Simulation summary

When rhombohedral In₇P₂As₃Sb₂ [No. 160] (+1% uniaxial strain parallel to [0001]) is calculated with DFT-HSE06, the calculated bandgap is 0.00 eV.

When CuFeBr2I2 [P1] is calculated with DFT-HSE06, the calculated bandgap is 2.02 eV.

We ran DD-r2SCANH on tetragonal CsRbOsO₄ [No. 82] and found that its calculated bandgap is 4.97 eV.

We ran HSE06+D3 on triclinic C₆H₁₂N₂O₈ [No. 2] (at p = 4 GPa) and found that its calculated bandgap is 5.68 eV.

We ran r2SCAN+rVV10 on tetragonal BaRh₂Ge₂ [No. 139] and found that its calculated bandgap is 0.00 eV.

We ran DFT-HSE06 on rhombohedral SrVF₆ [No. 166] (AFM stacking of FM (101̄0) layers) and found that its calculated bandgap is 3.33 eV.

We ran DFT (LDA) on tetragonal AgPbOBr [No. 129] and found that its calculated bandgap is 0.20 eV.

We ran HSE12 on monoclinic Au₅Sn [No. 10] (remark: doubtful) and found that its calculated bandgap is 0.00 eV. In the lab, Au5Sn (R32) shows a band gap of 0 eV (a metal, no gap).

We ran DD-r2SCANH on monoclinic SrTeO₃ [No. 14] and found that its calculated bandgap is 6.10 eV.

When MoPdSe4 [P21/c] is calculated with DFT-HSE06, the calculated bandgap is 0.00 eV.

We ran DFT-PBEsol on orthorhombic In₂B₂NAs₃ [No. 38] (at p = 9 GPa) and found that its calculated bandgap is 0.00 eV.

When cubic Hf₄Ta₄MnFe₇ [No. 215] is calculated with DFT-HSE06, the calculated bandgap is 0.00 eV.

When monoclinic NbSn₃S₅Se₃ [No. 8] (at p = 2 GPa) is calculated with DFT-PBEsol, the calculated bandgap is 0.00 eV.

We ran rSCAN on hexagonal Hf₆CoGa₂ [No. 189] and found that its calculated bandgap is 0.00 eV.

When rhombohedral TiZrCN [No. 160] (-2.4% uniaxial strain parallel to [11̄00]) is calculated with PBEsol+DMFT, the calculated bandgap is 0.00 eV.

When rhombohedral Na₂LiWO₃F₃ [No. 146] is calculated with DSH, the calculated bandgap is 8.43 eV.

When monoclinic Hf₂NbTe₆ [No. 12] is calculated with rev-vdW-DF2, the calculated bandgap is 0.00 eV.

When tetragonal Nb₈Cu [No. 139] is calculated with HISS, the calculated bandgap is 0.00 eV.

We ran DFT-PBEsol on PbCuTiH6 [F-43m] and found that its calculated bandgap is 0.00 eV.

We ran DFT-HSE06 on orthorhombic MgHg₄Zn₂Se₇ [No. 44] and found that its calculated bandgap is 0.75 eV.

We ran AM05 on tetragonal HfZr₂In [No. 123] and found that its calculated bandgap is 0.00 eV.

We ran DFT-HSE06 on orthorhombic CsPbI₃ [No. 63] and found that its calculated bandgap is 3.09 eV.

When monoclinic Co₂Cu₄Al [No. 12] ((001) biaxial strain, ε = -3%) is calculated with PBEsol+DMFT, the calculated bandgap is 0.00 eV.

When Fe3Co4 [R3] is calculated with DFT-HSE06, the calculated bandgap is 0.00 eV.

When tetragonal CaAg₂GeS₄ [No. 121] (-1.5% uniaxial strain parallel to [001]) is calculated with DFT-HSE06, the calculated bandgap is 1.08 eV.

We ran evGW@r2SCAN on tetragonal Li₂SnGeSe₄ [No. 121] and found that its calculated bandgap is 2.14 eV.

We ran DFT-HSE06 on monoclinic Ca₄SbBr₅ [No. 12] (+3% uniaxial strain parallel to [010]) and found that its calculated bandgap is 2.39 eV.

When trigonal SrCuO₆I [No. 163] is calculated with PBEsol+DMFT, the calculated bandgap is 2.52 eV.

We ran DFT-r2SCAN on NiCo2HfO6 [R3] (+2.4% biaxial strain in the (0001) plane) (remark: doubtful: the run may have ended in a false, metastable or unconverged electronic or spin state) and found that its calculated bandgap is 0.00 eV.

We ran DFT-HSE06 on Hf4Zr4Mo3WIr4 [P-43m] (-1.5% biaxial strain in the (001) plane) and found that its calculated bandgap is 0.00 eV.

When monoclinic Mn₃IrRhSe₈ [No. 8] (at p = 1 GPa) is calculated with HSE12s (remark: not the ground state), the calculated bandgap is 0.00 eV.

When cubic AsTe [No. 225] (+3.6% [001]/[110] shear strain) is calculated with DFT-HSE06, the calculated bandgap is 0.00 eV.